DFT results

r2SCAN with HSE06 band edges run on Nd2Ti2O5S2 (space group I4/mmm), F on O's site, site 8g at 0 0.5 0.1 (remark: further charges may be stable) finished: no. of unpaired e⁻ (charge +1) = 0.00, no. of unpaired e⁻ (charge 0) = 1